Simulation summary

clean Cu(111) surface, surface Cu atom (bonded to 9 Cu, and to W of the adsorbate; 0.1 Å below the adsorbate-free surface's top heavy atom) beside reacted WO2Cl2 (split into ClO2W (on Cu) and Cl (on Cu)), coverage 1.14 per nm²
functional: r²SCAN+rVV10
remark: other products may be lower
shortest bond length Cu-Cu: 2.45 Å
longest bond length Cu-Cu: 2.59 Å
bond length Cu-W (to the adsorbate): 2.45 Å